We ran LDA on the (010) facet of SiTi (space group Cmmm) (slab thickness = 4.1 Å) and found that its surface energy is 1.38 J/m².